Computed values

| compound | case | theory | remark | result |
|---|---|---|---|---|
| bare β-Si3N4(10-10) | surface N atom (bonded to 2 Si, and to Si of the adsorbate; level with the adsorbate-free surface's top heavy atom) beside reacted SiH2Cl2 (split into ClH2Si (on N) and Cl (on Si)), coverage 0.76 per nm² | HSE06 ΔSCF on r2SCAN+rVV10 geometries | its lab check passed, but had no case like this; other products may be lower | binding energy E$_b$ of the nitrogen 1s level with respect to the vacuum level of the surface without adsorbates (calibrated to one measured line) 403.22 eV; N 1s relative binding energy (substrate line set to zero) -0.37 eV |
| TiN(111) slab capped by a complete layer of NH in place of the next N plane | surface N atom (bonded to 3 Ti; accepting an H bond from N; 0.1 Å above the adsorbate-free surface's top heavy atom) beside reacted NF3 (split into F2HN (with H from the slab, with no bond to the surface) and F (on Ti)), coverage 1.08 per nm² | PBEsol ΔSCF on r2SCAN+rVV10 geometries | its lab check passed, but had no case like this; an idealized termination; other products may be lower | N 1s core-level binding energy (CLBE, Fermi-level reference, aligned to one measured peak) 396.07 eV; N 1s relative binding energy (substrate line set to zero) -1.36 eV |
| fluorinated monoclinic HfO2(-111), with 18.3 F per nm² | N atom (bonded to 2 C and Sn; one of 2 alike) of intact adsorbed Sn(NMe2)4, coverage 0.76 per nm² | PBEsol ΔSCF on r2SCAN+rVV10 geometries | its lab check passed, but had no case like this; the surface is metastable, as it has a lower form; a bond of the surface opens | binding energy E$_b$ of the nitrogen 1s level with respect to the vacuum level of the surface without adsorbates (calibrated to one measured line) 405.71 eV |